Crystal & Symmetry & Case & Functional & Remark & Result \\
\hline
Hf5 W1 & P4/mmm, #123 & - & hybrid DFT (HSE06) & - & volume per atom 22 Å3/atom \\
Ta3 W1 Zr2 & R$\bar{3}$m, #166 & - & PET-OMat-S (machine-learned potential) & - & min. optical phonon freq. at Γ (imag. as negative) 86.20 cm⁻¹ \\
Mo1 Ru1 Ta1 V1 & P4mm, #99 & (100) in-plane biaxial strain of +1.5% & DFT (LDA) & - & volume per atom 15 Å3/atom \\
Mo4 N5 Ta1 & Amm2, #38 & - & DFT-PBEsol & - & bulk modulus K 374 GPa \\
Ni3PdZn4As4 & P-43m & - & PBEsol+DMFT & - & calculated bandgap 0.0 eV \\
Al1 N1 Sc3 & P6$_3$/mmc, #194 & - & DFT (LDA) & - & calculated bandgap 0.0 eV \\
Br1 Cs2 F5 K1 Mo1 & I4mm, #107 & +3% (001) biaxial strain, out-of-plane dimension fixed & DFT (r2SCAN) & - & net spin moment 0.3 μB/atom \\
Ir2 Mg1 & Fd$\bar{3}$m, #227 & - & hybrid DFT (HSE06) & - & density of states N(E) averaged over approximately E$_F$ ± 0.2 eV 0.673 states/eV per atom \\
Al6 As4 In1 Sb3 & C2/m, #12 & - & hybrid DFT (HSE06) & - & volume per atom 21 Å3/atom \\
CdZrO$_3$ (cadmium zirconate) & Pnma, #62 & same cell size and shape as CaZrO$_3$ & r2SCAN+D3(BJ)-ATM & without LO-TO splitting & ω$_{max}$(Γ) 741 cm⁻¹ \\
In5 N1 P4 & R3m, #160 & - & HISS & - & calculated minimum direct band gap 0.296 eV; m$_h$* (harmonic average over directions) 0.164 m0 \\
Cd2 P3 Sb1 Sn2 & C2, #5 & (010) in-plane biaxial strain of +3% & DFT (r2SCAN) & without LO-TO splitting & ω$_{max}$(Γ) 312 cm⁻¹ \\